Calculated properties

[r²SCAN] Cr2Ag2SbS6 [C2/m]: average volume per atom = 22.7 Å³/atom
[r²SCAN] ordered TaW4.5Mo0.5, (10-10)-oriented film, approx. thickness: 8 Å, orientation: {211} (parent cubic basis), substitution: Re for outermost W: DOS within ~0.2 eV of E_F = 0.786 states/eV per atom
[r2SCAN+SOC] Y3Cu2In3 [P31m], neutral antisite copper on the indium sublattice, supercell size: 24 atoms, reference: pure elements: defect formation enthalpy ΔH_f = 1.09 eV
[WC] RhAs [Pnma], (100) surface, 14.1 Å film: DOS within ~0.2 eV of E_F = 0.591 states/eV per atom
[PET-OMAD-S (machine-learned potential)] W2Al3Ge [Amm2]: highest phonon frequency at q = 0 for the cell used in the calculation = 347.7 1/cm
[SCAN] NbCo2Ga [Fm-3m]: DOS within ~0.4 eV of E_F = 0.294 states/eV per atom, spin polarization near E_F = 52.30 %, largest single-site spin moment (m_max) = 1.193 μB
[PBEsol] RhSb, (001) film, about 10 Å thick, with As for the outermost Sb (remark: doubtful): DOS within ~0.2 eV of E_F = 0.511 states/eV per atom
[r²SCAN] triclinic CaGe2O5, carbon-for-oxygen substitution (site 4 of 5), C doping level: 5% (remark: doubtful: two programs disagree under PBEsol): largest single-site spin moment (m_max) = 1.068 μB
[PBEsol] IrSn2 [Fm-3m], (311) slab, film thickness 7.7 Å: WF = 4.60 eV
[r²SCAN] V2OF4 [C2/c] (remark: doubtful): hole effective mass m_h* harmonically averaged over directions = 7.638 m₀
[r²SCAN] LaZn4 [Cmcm], (110) surface, 5.3 Å film: γ_surf = 1.02 J/m2
[TPSSh] In2AlPSbAs [Pm]: calculated VBM–CBM gap = 0.59 eV